Calculated properties

Q: What does ωB97M-V/C-PCM//B3LYP-D4 give for acid-mediated (H3O⁺) hydrolytic scission of the Si–O bond in aqueous Si(OH)3-OZr(OH)3 (a molecular model of zirconium silicate) (3 additional explicit water molecules, 1 M etchant, associative mechanism) (remark: this method missed its lab check; includes the metal's uptake of water; the metal may hold too few waters; forms with a further bridge, which can be much lower, were left out)?
A: The G(reactant complex) − G(separated reactants) at 25 °C is -76.7 kJ/mol, the first transition-state free energy referenced to the reactants at infinite separation (silicon–oxygen bond formation, 25 °C) is 1.0 kJ/mol, the relative free energy ΔG of the adduct IM1 at 25 °C (separated reactants taken as zero) is -8.9 kJ/mol, the G_rel of intermediate 2 (adduct, 25 °C, reference: reactants at infinite separation) is -23.6 kJ/mol, the ΔG‡ for Si-O bond cleavage via TS3 measured from the separated reactants at 25 °C is -9.7 kJ/mol and the product-complex free energy at 25 °C, referenced to the free reactants is -53.8 kJ/mol.